First-principles data

compound; system; method; remark; result
clean Pt(111) surface; one impact of a neutral 6.8 eV Xe atom, projectile launched 45° from the normal, aimed to miss one top-layer platinum atom by 1.40 Å and another by 1.12 Å, 0 K substrate, depths taken from the highest host atom, negative above it; r2SCAN molecular dynamics; one trajectory, not a mean; "projectile depth position (t = 1.3 fs) -4.31 Å; projectile depth position (t = 24 fs) -3.80 Å; projectile depth position (t = 44.4 fs) -3.33 Å; projectile depth position (t = 64.8 fs) -2.87 Å; projectile depth position (t = 85.7 fs) -2.42 Å; projectile depth position (t = 107.9 fs) -2.01 Å"
Si(100)-(2×1), with one Br on each dimer atom; one impact of a neutral 5 eV H atom, incident along the normal, aimed at a point 0.1 Å from the highest Si atom, on a line that passes 0.77 Å from Br 2.1 Å above the top and 0.10 Å from Si at the top, slab at 0 K, depths below the host's highest atom, negative above it; r2SCAN molecular dynamics; one trajectory, not a mean; "projectile depth position (t = 0.3 fs) -5.16 Å; projectile depth position (t = 2.3 fs) -4.53 Å; projectile depth position (t = 4.4 fs) -3.90 Å; projectile depth position (t = 6.4 fs) -3.27 Å; projectile depth position (t = 8.9 fs) -2.71 Å; projectile depth position (t = 11.1 fs) -2.50 Å"
(0001) graphite surface; one impact of a neutral 42 eV Ar atom, incidence ⊥ surface, two top-layer C atoms 0.70 and 0.72 Å off the incident axis, slab T = 0 K, depth from the top host atom (+ below, − above); r2SCAN molecular dynamics; one trajectory, not a mean; "projectile depth position (t = 63.3 fs) -0.18 Å; projectile depth position (t = 84.9 fs) -0.81 Å; projectile depth position (t = 97.4 fs) -1.44 Å; projectile depth position (t = 108.5 fs) -2.07 Å; projectile depth position (t = 119.3 fs) -2.68 Å; projectile depth position (t = 130.5 fs) -3.33 Å"
clean W(100) surface; one impact of a neutral 25 eV He atom, incidence along the surface normal, impact parameter 0.46 Å with respect to first-layer W and 1.80 Å with respect to W at 1.5 Å depth, surface temperature 0 K, depth counted downward from the top host atom; r2SCAN molecular dynamics; one trajectory, not a mean; "projectile depth position (t = 0.4 fs) -3.47 Å; projectile depth position (t = 2.2 fs) -2.82 Å; projectile depth position (t = 4.1 fs) -2.17 Å; projectile depth position (t = 6 fs) -1.52 Å; projectile depth position (t = 8.5 fs) -0.87 Å; projectile depth position (t = 11 fs) -1.05 Å"
chlorinated monoclinic HfO2(-111), with 2.3 terminal Cl and 6.9 bridging Cl per nm²; one impact of a neutral 25 eV Ar atom, normal impact, in-plane distance from the aim point 0.48 Å for Cl (height 1.1 Å) and 1.72 Å for Hf (depth 0.6 Å), sample at 0 K, depths referenced to the topmost host atom, negative outward; r2SCAN molecular dynamics; one trajectory, not a mean; "projectile depth position (t = 50 fs) -1.95 Å; projectile depth position (t = 92.8 fs) -1.74 Å; projectile depth position (t = 175.4 fs) -1.87 Å; projectile depth position (t = 250.4 fs) -2.66 Å; projectile depth position (t = 303.7 fs) -3.83 Å; projectile depth position (t = 348.7 fs) -5.09 Å"
monolayer MoS2; one impact of a neutral 5 eV Cl atom, incident along the normal, aimed at a point 0.1 Å from the highest Mo atom, on a line that passes 1.77 Å from S at the top and 1.80 Å from S at the top, slab at 0 K, depths below the host's highest atom, negative above it; r2SCAN molecular dynamics; one trajectory, not a mean; "projectile depth position (t = 97.5 fs) -1.94 Å; projectile depth position (t = 116.5 fs) -2.51 Å; projectile depth position (t = 136 fs) -3.06 Å; projectile depth position (t = 156.6 fs) -3.61 Å"
rearranged form of amorphous SiO2 with F; one impact of a neutral 15 eV Ar atom, incident along the normal, aimed at a point 0.1 Å from the highest Si atom, on a line that passes 0.89 Å from F 0.8 Å above the top and 0.10 Å from Si 0.4 Å below the top, slab at 0 K, depths below the host's highest atom, negative above it; r2SCAN molecular dynamics; "one trajectory, not a mean; a learned potential made the glass"; "projectile depth position (t = 1.3 fs) -3.98 Å; projectile depth position (t = 8.9 fs) -3.33 Å; projectile depth position (t = 16.7 fs) -2.69 Å; projectile depth position (t = 25.5 fs) -2.06 Å; projectile depth position (t = 39.3 fs) -1.45 Å; projectile depth position (t = 65.9 fs) -1.23 Å"